First-principles data

1. Cs2MoOF5, slab model of the (100) surface, ~10 Å thick ({110} of the parent cubic lattice), outermost F replaced by Cl: PBEsol mean distance to the closest neighbouring atom 2.224 angstrom, thickness t measured between outermost atomic centres 10.14 angstrom, nearest-neighbor distance between a substituted site and the rest of the film 2.334 angstrom
2. In2SeS, neutral vacant Se site in a sheet, 32-atom supercell, elemental reference states: r²SCAN+D3(BJ)-ATM defect formation enthalpy ΔHf 2.5 eV
3. Pd2CuSn [P4/mmm], substitutional Pb on the Sn site, x_Pb = 12.5%: BLYP mean density of states in a window of roughly ±0.4 eV centred on EF 0.427 states/eV per atom
4. A15 V3Sn [Pm-3n], Ag substituting for V, 1 in 24: r2SCAN lattice parameter a 4.947 angstrom, mean dopant-site bond length (CN = 14) 2.938 angstrom, change in average atomic volume 0.754 %
5. černýite (Cu2CdSnS4), substitutional Mn on the Sn site, 1 of 4 replaced: HSE12s calculated largest spacing between adjacent energy levels near the Fermi level 1.044 eV, calculated energy gap between occupied and unoccupied states 0.000 eV, total spin magnetic moment of the cell 3 μ_B, largest single-site spin moment (m_max) 4.256 μ_B [measured: undoped Cu2CdSnS4 (tetragonal, I-42m): band gap = 1.4 eV]
6. L12 Pt3Sn, substitutional Ge on the Sn site, 1 of 8 replaced: r²SCAN+SOC mean density of states in a window of roughly ±0.4 eV centred on EF 0.330 states/eV per atom
7. anti-CdI2-type Ti2O [P-3m1], Gd substituting for Ti, 1 in 18: optB86b-vdW+U mean density of states in a window of roughly ±0.4 eV centred on EF 0.520 states/eV per atom, spin polarization P close to the Fermi level -4.11 %, total spin magnetic moment of the cell 7.12 μ_B, largest single-site spin moment (m_max) 6.915 μ_B
8. MgY2F8 [C2/m], (010) face, 10.5 Å thick film: HSE06 electron affinity 1.6 eV